DFT results

Compound & Space group & System & Functional & Result \\
\hline
triclinic BaBO$_{3}$ & P1, triclinic & P = 4.5 GPa & GW (G₀W₀@HSE06) & calculated energy band gap 6.03 eV \\
tetragonal Rb$_{2}$ZrClI$_{4}$Br & I4mm, tetragonal & - & B3PW91 & calculated energy band gap 3.18 eV \\
tetragonal TiAuGa$_{2}$ & P4/mmm, tetragonal & - & DFT-r2SCAN & cell volume per atom 15.9 Å³/atom \\
CaRhCu4 & F-43m & - & DFT-PBEsol & intrinsic resistivity at 300 K 21.5 μΩ·cm \\